Computed values

transfer of the CH<sub>3</sub>C(CH<sub>2</sub>)CC(CH<sub>2</sub>)CH<sub>3</sub> ligand from adsorbed Ru(CH<sub>3</sub>C(CH<sub>2</sub>)CC(CH<sub>2</sub>)CH<sub>3</sub>) to the Ru(10-11) surface, giving Ru* and CH<sub>3</sub>C(CH<sub>2</sub>)CC(CH<sub>2</sub>)CH<sub>3</sub>* by harmonic transition-state theory on rev-vdW-DF2 (remark: this method missed its lab check on barriers; only an estimate, as no saddle converged) => decadic logarithm of the forward rate coefficient in s⁻¹ at 200 °C 6.6, decadic logarithm of the forward rate coefficient in s⁻¹ at 300 °C 7.8, decadic logarithm of the forward rate coefficient in s⁻¹ at 400 °C 8.7, log10 of the backward rate constant in site⁻¹ s⁻¹ at 300 °C and unit coverages 4.8
TiB2 in P6/mmm, O trapped at a vacancy of B, O next to 1 B, including the vacancy's formation, O taken from O2 gas, removed B referred to the pure element by r2SCAN+rVV10 on rescaled r2SCAN geometries (remark: not checked against measurements) => dissolution energy neglecting zero-point vibrations 2.38 eV, ΔE<sub>sol</sub> (with r2SCAN ZPE correction) 2.43 eV